Computed values

rev-vdW-DF2 predicts that ordered Zr0.5Ti0.5Se0.5Te1.5 [Pm] has a formation energy of -0.90 eV/atom. PET-OMat-S (machine-learned potential) gives TiFeIrGa [F-43m] a shear modulus (VRH average) of 100.6 GPa, a Hill-averaged Young's modulus of 258.5 GPa, an elastic stiffness constant C11 of 317.9 GPa, an elastic stiffness constant C12 of 141.0 GPa, an elastic stiffness constant C44 of 109.7 GPa and a Poisson's ratio (Hill) of 0.284. HSE06 gives ordered CsCuS0.5Se0.5 [Amm2] a calculated band gap of 2.80 eV. PBEsol gives CeAuSi [P63mc] a formation energy of -0.74 eV/atom.